Compound	Space group	System	Theory	Remark	Result	observed
Se5Sn4Sr	Immm, No. 71	-	DFT-r2SCAN	-	hole effective mass (harmonic mean over directions) 0.101 m₀	-
FeMn3Al4	P4/mmm	-	DFT-PBEsol	doubtful: it relaxed to a cell whose proportions differ from the given one's by over 8%	lowest optical-branch frequency at the BZ center (negative for an imaginary mode) 128.5 cm^-1	-
N2OSi2	Cmc21, No. 36	-	PBEsol+D3(BJ)	-	calculated band gap 5.03 eV	-
CSi3	Pmmn, No. 59	-	DFT-HSE06	-	atomic volume 14.7 A^3/atom	-
BaSe3	P-421m	-	DFT-PBEsol	doubtful	static k value 16.5	-
Y2B2O4SeS	Cm	-	DFT-PBEsol	-	Hill shear modulus 18.57 GPa; E_Hill 50.45 GPa; highest phonon frequency at q = 0 for the cell used in the calculation 1481 cm^-1; alloy formation enthalpy from the Cmc21 parent compounds YBO2Se and YBO2S 5.659 meV per atom; isotropic Poisson ratio (VRH) 0.359; polycrystalline longitudinal sound velocity 5.023 km s⁻¹	-
AlNiRuTi	F-43m, No. 216	fixed TiFeNiAl cell	DFT-r2SCAN	-	lowest optical-branch frequency at the BZ center (negative for an imaginary mode) 229.9 cm^-1	-
GaNPSb	P3m1, No. 156	-	HISS	-	elastic stiffness coefficient c44 23.61 GPa; isotropic Poisson ratio (VRH) 0.304; polycrystalline longitudinal sound velocity 4.691 km s⁻¹; transverse acoustic velocity v_T in polycrystalline form 2.487 km s⁻¹; Debye temperature from elastic constants 312.9 K	-
ordered Zn0.25Cd0.75Se	P-43m, No. 215	-	DFT-PBEsol	-	atomic volume 26.7 A^3/atom	-
alpha-rhombohedral B	-	-2.4% equibiaxial strain in (0001)	DFT-r2SCAN	-	lowest optical-branch frequency at the BZ center (negative for an imaginary mode) 492.6 cm^-1; mean clamped-ion dielectric constant 9.120; n_avg (long-wavelength limit, mean over directions) 3.020	unstrained B (beta-rhombohedral, R-3m): electronic permittivity 8.4 (polycrystal, short-wavelength side of the 21 um absorption band); unstrained B (phase not stated): refractive index 3.1 (at 2000 nm, crystalline)
In2Te	C2/m, No. 12	-1.5% equibiaxial strain in (001)	DFT-HSE06	doubtful	E_strain 4.258 meV per atom; mean in-plane stress (negative in compression) -1.443 GPa	-
MgMnPt2	Cmmm, No. 65	-	OFR2	-	density of electronic states g(E) within roughly 0.4 eV on either side of the Fermi level 0.322 states/eV per atom; spin polarisation of the electronic states near the Fermi level -8.14 %; maximum atom-resolved spin moment 3.941 μ_B	-